Computed values

the spin-polarised Bethe-Salpeter equation (on G0W0's levels from HSE06) predicts that V₂O₃ (divanadium trioxide) (space group C2/c) has an E_dd (lowest exciton, BSE) of 0.18 eV.